First-principles data

Within LAK, PbHg4S3Se2 in I4mm (remark: doubtful: it includes the strain energy of another functional's geometry) is found to have a ΔE$_f$ of 0.01 eV per atom.
Within hybrid DFT (HSE06), Mg5Lu in P4/mmm is found to have a density of states within about 0.2 eV of the Fermi energy of 0.333 states/eV per atom.
Within hybrid DFT (HSE06), rhombohedral O$_6$ScY$_3$ in R3 (-0.8% uniaxial deformation along [0001]) is found to have a mean atomic volume of 13.6 Å³/atom.
Within GFN1-xTB (tight binding), triclinic Mo$_4$Se$_{10}$Ta in P1 (under 4.5 GPa pressure) is found to have a computed energy band gap of 0.00 eV.
Within v2-sregTM, orthorhombic In$_5$La$_4$S$_{13}$ in Pbam is found to have a density of states within about 0.4 eV of the Fermi energy of 0.157 states/eV per atom.
Within DFT (r2SCAN), trigonal BaCa$_2$O$_8$SiSnZn in P3 (remark: doubtful) is found to have a direction-averaged hole mass m$_h$ (harmonic mean) of 2.739 m_e.
SrMoCO2 in P4/mmm was studied in PET-OMAD-S (machine-learned potential), where its elastic stiffness constant C$_{44}$ equals 87.42 GPa, its ν$_{VRH}$ equals 0.266, its longitudinal sound velocity v$_l$ (polycrystalline) equals 7.419 km s⁻¹, its polycrystalline transverse sound velocity equals 4.188 km s⁻¹ and its Debye temperature (elastic) equals 594.5 K.
Within r2SCAN+D3(BJ), trigonal MgPb$_2$Te$_6$Zn$_3$ in P3m1 (remark: doubtful: it includes the strain energy of another functional's geometry) is found to have a ΔE$_f$ of -0.47 eV per atom.
Within DFT (LDA), tetragonal Ag$_2$AuIn$_2$ in I4mm (remark: doubtful: the k-mesh, or the interpolation on it, may be too coarse) is found to have a density of states within about 0.2 eV of the Fermi energy of 0.267 states/eV per atom.
trigonal AlBiHK in P3m1 was studied in DFT (r2SCAN), where its elastic stiffness constant C$_{13}$ equals 10.97 GPa, its elastic stiffness constant C$_{33}$ equals 28.61 GPa, its elastic stiffness constant C$_{44}$ equals 14.30 GPa, its ν$_{VRH}$ equals 0.226, its longitudinal sound velocity v$_l$ (polycrystalline) equals 3.317 km s⁻¹ and its polycrystalline transverse sound velocity equals 1.974 km s⁻¹.
Within DFT (LDA), PbSe in Amm2 (on the lattice of PbS) is found to have a computed energy band gap of 0.00 eV. As measured, unstrained PbSe (NaCl type, Fm-3m) has a band gap of 0.26 eV (at L).
tetragonal Cu$_2$HgS$_4$Sb in I$\bar{4}$2m was studied in DFT-PBEsol, where its ΔE$_f$ equals -0.19 eV per atom.